Computed values

O1-CoO2 (P-3m1) by rev-vdW-DF2 => density of states within about 0.4 eV of the Fermi energy 0.899 states/eV per atom, spin polarisation near the Fermi level -34.60 %, max. atomic spin moment m<sub>s</sub> 0.497 Bohr magnetons
Ti<sub>3</sub>IrSi<sub>4</sub> (titanium iridium silicide) (Pm, no. 6), Ga atom occupying a Si lattice site (GaSi) (site 1 of 4), doped with 12.5% gallium by GGA-PBE (remark: doubtful: the average over energy may be far from the value at the Fermi level itself, and can even change the other way) => density of states within about 0.4 eV of the Fermi energy 0.543 states/eV per atom
Ag<sub>3</sub>Cu<sub>3</sub>AlSn intermetallic (Pm, no. 6), neutral Al-on-Cu antisite defect (AlCu) (site 3 of 3), supercell of 32 atoms by r²SCAN => density of states within about 0.4 eV of the Fermi energy 0.253 states/eV per atom
In<sub>7</sub>Bi intermetallic (P-6m2, no. 187), neutral In monovacancy (VIn) (site 3 of 3), supercell of 24 atoms by GGA-PBEsol => density of states within about 0.4 eV of the Fermi energy 0.532 states/eV per atom
Rh<sub>3</sub>Co<sub>7</sub> intermetallic (P3m1, no. 156), Fe atom occupying a Co lattice site (FeCo) (site 2 of 7), doped with 14.3% iron by r²SCAN => density of states within about 0.4 eV of the Fermi energy 0.961 states/eV per atom, spin polarisation near the Fermi level -42.61 %, total spin magnetic moment of the cell 15.81 Bohr magnetons, max. atomic spin moment m<sub>s</sub> 2.922 Bohr magnetons
Nb (Im-3m), Ta substituting for Nb, 1 in 32 by GGA-PBEsol (remark: doubtful) => density of states within about 0.4 eV of the Fermi energy 1.303 states/eV per atom
ReMoSbS2 (Pm, no. 6) by SCAN => density of states within about 0.4 eV of the Fermi energy 0.323 states/eV per atom
fluorite-type PtGa2 (Fm-3m), Au substituting for Pt, 1 in 8 by r²SCAN (remark: doubtful) => density of states within about 0.4 eV of the Fermi energy 0.405 states/eV per atom
beta-MoB2 (R-3m), O substituting for B (site 1 of 2), 1 in 16 by GGA-PBE => density of states within about 0.4 eV of the Fermi energy 0.322 states/eV per atom
FeAl<sub>6</sub> intermetallic (Cmcm, no. 63), neutral B interstitial (B<sub>i</sub>), supercell of 28 atoms by WC => density of states within about 0.4 eV of the Fermi energy 0.373 states/eV per atom
Be2Si2As3P (Pm) by vdW-DF-cx => density of states within about 0.4 eV of the Fermi energy 0.071 states/eV per atom, mixing enthalpy with respect to R3m BeSiP<sub>2</sub> and R3m BeSiAs<sub>2</sub> 16.14 meV atom⁻¹
SnGe<sub>2</sub> (tin germanide) (P-3m1, no. 164), Bi atom occupying a Sn lattice site (BiSn), 1 of 8 replaced by GGA-PBE => density of states within about 0.4 eV of the Fermi energy 0.210 states/eV per atom
HfTi3N4 (Cmmm), Zr substituting for Ti (site 2 of 2), under +1% of biaxial strain in the (001) plane ({110} on the underlying cubic axes), 16.7% Zr by GGA-PBEsol => density of states within about 0.4 eV of the Fermi energy 0.399 states/eV per atom
ordered Ga<sub>0.5</sub>Al<sub>0.5</sub> (Pm, no. 6), Cd atom occupying an Al lattice site (CdAl) (next to 8 Al and 4 Ga), 1 of 16 replaced by r²SCAN (remark: doubtful) => density of states within about 0.4 eV of the Fermi energy 0.322 states/eV per atom
NaAg<sub>2</sub> intermetallic (P6/mmm, no. 191), In atom occupying an Ag lattice site (InAg), 1 of 18 replaced by GGA-PBEsol => density of states within about 0.4 eV of the Fermi energy 0.269 states/eV per atom
TaNb<sub>2</sub>N<sub>3</sub> (tantalum niobium nitride) (P2<sub>1</sub>/m, no. 11), F atom occupying a N lattice site (FN) (next to 3 Nb and 3 Ta), doped with 16.7% fluorine by GGA-PBEsol => density of states within about 0.4 eV of the Fermi energy 0.426 states/eV per atom
Se (Pm-3m, no. 221) by r2SCAN+D4 => density of states within about 0.4 eV of the Fermi energy 0.477 states/eV per atom
Al<sub>2</sub>Ga<sub>4</sub>As<sub>3</sub>I<sub>3</sub> (Cm, no. 8) by LDA => density of states within about 0.4 eV of the Fermi energy 0.181 states/eV per atom
Hf<sub>2</sub>TaC<sub>3</sub> (hafnium tantalum carbide) (P-3m1, no. 164) by AM05 => density of states within about 0.4 eV of the Fermi energy 0.229 states/eV per atom
rocksalt TaC by WC => density of states within about 0.4 eV of the Fermi energy 0.318 states/eV per atom
ordered AgAl<sub>0.5</sub>In<sub>0.5</sub> (Pmm2, no. 25) by LDA (VWN) => density of states within about 0.4 eV of the Fermi energy 0.298 states/eV per atom
HfTi<sub>2</sub>N<sub>3</sub> (hafnium titanium nitride) (P-3m1, no. 164) by LAK => density of states within about 0.4 eV of the Fermi energy 0.363 states/eV per atom
Ba<sub>2</sub>ZrRuO<sub>6</sub> (barium zirconium ruthenium oxide) (P4/mmm, no. 123), Ca atom occupying a Ba lattice site (CaBa), 1 of 8 replaced by r2SCAN+rVV10 => density of states within about 0.4 eV of the Fermi energy 0.206 states/eV per atom, spin polarisation near the Fermi level -78.24 %, total spin magnetic moment of the cell 8.406 Bohr magnetons, max. atomic spin moment m<sub>s</sub> 1.169 Bohr magnetons
LiIrGa2 (Fm-3m) by SCAN => density of states within about 0.4 eV of the Fermi energy 0.367 states/eV per atom
ordered Hf<sub>0.5</sub>Ti<sub>0.5</sub>Se<sub>2</sub> (P-3m1, no. 164), Sb atom occupying a Ti lattice site (SbTi), 1 of 4 replaced by PBE+D3(BJ) => density of states within about 0.4 eV of the Fermi energy 0.236 states/eV per atom
ordered Hf<sub>0.75</sub>Ti<sub>0.25</sub>N (Pm-3m, no. 221), O atom occupying a N lattice site (ON) (next to 4 Hf and 2 Ti), 1 of 16 replaced by GGA-PBE => density of states within about 0.4 eV of the Fermi energy 0.367 states/eV per atom
Ti<sub>2</sub>NbN<sub>3</sub> (titanium niobium nitride) (I4/mmm, no. 139), Bi atom occupying a Nb lattice site (BiNb), 1 of 5 replaced by GGA-PBEsol => density of states within about 0.4 eV of the Fermi energy 0.440 states/eV per atom
MnCoNi<sub>6</sub> intermetallic (P4/mmm, no. 123) by r²SCAN => density of states within about 0.4 eV of the Fermi energy 0.838 states/eV per atom, spin polarisation near the Fermi level -64.19 %, max. atomic spin moment m<sub>s</sub> 3.627 Bohr magnetons
MnRh<sub>2</sub>Pd<sub>2</sub>In intermetallic (Pm, no. 6), Au atom occupying a Pd lattice site (AuPd) (next to 2 In, 3 Mn, 1 Pd and 6 Rh), doped with 25% gold by AM05 => density of states within about 0.4 eV of the Fermi energy 0.853 states/eV per atom, spin polarisation near the Fermi level 22.28 %, total spin magnetic moment of the cell 7.48 Bohr magnetons, max. atomic spin moment m<sub>s</sub> 3.568 Bohr magnetons
ordered Ta<sub>0.6</sub>Nb<sub>0.4</sub>C (C2/m, no. 12), neutral Nb monovacancy (VNb), supercell of 30 atoms by GGA-PBE => density of states within about 0.4 eV of the Fermi energy 0.269 states/eV per atom
Ti4Si3Ge (Fmmm), Ni substituting for Ge, 1 in 4 by GGA-PBEsol => density of states within about 0.4 eV of the Fermi energy 0.626 states/eV per atom
PtSeTe (P3m1), P substituting for Se, 1 in 9 by GGA-PBE (remark: doubtful: the average over energy may be far from the value at the Fermi level itself, and can even change the other way) => density of states within about 0.4 eV of the Fermi energy 0.323 states/eV per atom